Computed values

At the PBEsol level, HfZrTi₂Si₈ [Amm2] shows a K_0 of 139 GPa.

According to EAM (force field), Ni₃Pd [R3̄m] has a K_0 of 152 GPa.

According to PET-OMat-S+D3(BJ) (machine-learned potential), VTaO₄ [R3̄m] has a K_0 of 252 GPa.

At the WC level, L12 NbZn₃ shows a K_0 of 139 GPa.

At the PBEsol level, NaO₃Cl [P2₁/m] shows a K_0 of 25 GPa. Experimentally, NaO3Cl (P213) has a bulk modulus of 24.6 GPa (isothermal).

According to Stillinger-Weber (force field), Cd₃ZnSSe₃ [R3m] has a K_0 of 59 GPa.

At the PET-OMAD-S (machine-learned potential) level, low cristobalite (SiO₂) shows a K_0 of 12 GPa. In the lab, SiO2 (P41212) shows a bulk modulus of 16.4 GPa (α-cristobalite, 298 K, adiabatic).

At the PET-MAD-S 1.6+D3(BJ) (machine-learned potential) level, BiSbSTe₂ [R3m] shows a K_0 of 35 GPa.

According to PBEsol, AgAuSc2O4 [P-6m2] has a K_0 of 144 GPa.

At the PET-OMat-S (machine-learned potential) level, Cr₄AlS₈ [F4̄3m] shows a K_0 of 76 GPa.

According to PBE, TiTaMo₂ [P4/mmm] has a K_0 of 196 GPa.

According to r2SCAN, B3 MgO has a K_0 of 125 GPa. In the lab, MgO (periclase, Fm-3m) shows a bulk modulus of 162.8 GPa (298 K, adiabatic, Voigt-Reuss-Hill average).

At the EAM (force field) level, MoCu [R3̄m] shows a K_0 of 102 GPa.

According to PET-OMat-S (machine-learned potential), Rb3ZnCl5 [I4/mcm] has a K_0 of 12 GPa.

According to PET-OMat-S (machine-learned potential), TiAl [P4/mmm] (on the lattice of MnAl) has a K_0 of 227 GPa. Experimentally, unstrained TiAl (γ, P4/mmm) has a bulk modulus of 111 GPa.

At the PBE level, LuH₂Cl [P6/mmm] shows a K_0 of 61 GPa.

At the RPBE+D3 level, wurtzite InSb shows a K_0 of 40 GPa. Experimentally, InSb (zincblende, F-43m) has a bulk modulus of 47 GPa.

At the PET-OMat-S (machine-learned potential) level, Ru3Ge [Pm-3m] shows a K_0 of 232 GPa.

At the PET-OMAD-S (machine-learned potential) level, TaWMoN₃ [P6̄m2] shows a K_0 of 336 GPa.

At the PET-OMat-S (machine-learned potential) level, CrFeB₈ [C2/m] shows a K_0 of 268 GPa.

At the AM05 level, wurtzite CdS shows a K_0 of 56 GPa. Experimentally, CdS (P63mc) has a bulk modulus of 59 GPa (hexagonal, 293 K, polycrystal average from single-crystal data).

According to rigid-ion Morse (force field), NaCl-type BaO has a K_0 of 57 GPa. Experimentally, BaO (Fm-3m) has a bulk modulus of 66.2 GPa (halite, 298 K, isothermal, K' fixed at 5.7).

According to MACE-MPA-0 (machine-learned potential), Nb6CN2 [P-3m1] has a K_0 of 241 GPa.

At the PET-OMat-S (machine-learned potential) level, Hf2Zr3Pb [P-6m2] shows a K_0 of 93 GPa.

According to PBE, Hf₄PtZn [C2/m] has a K_0 of 129 GPa.

According to PBEsol, ScNiZn₂ [Fm3̄m] has a K_0 of 117 GPa.

According to SevenNet-0 (machine-learned potential), Ni₄Hg₃Si₃ [Pm] (remark: doubtful: it relaxed to a cell whose proportions differ from the given one's by over 8%) has a K_0 of 72 GPa.

At the SevenNet-0 (machine-learned potential) level, Ga₂PAs [R3m] shows a K_0 of 66 GPa.

According to MACE-MPA-0 (machine-learned potential), RbH2PO3Te [Cm] has a K_0 of 18 GPa.

According to PET-OMAD-S (machine-learned potential), Pb₃CdSSe₃ [R3m] has a K_0 of 54 GPa.

According to PET-OMat-S (machine-learned potential), alpha-Ti has a K_0 of 108 GPa. Experiment gives Ti (P63/mmc) a bulk modulus of 105.1 GPa (isothermal).

At the MACE-MPA-0 (machine-learned potential) level, HfRuB [P6̄2m] shows a K_0 of 216 GPa.